Computed values

compound; space group; method; cell volume per atom [Å³ per atom]
PtPd3Fe4; I4/mmm; GGA-PBEsol; 13.2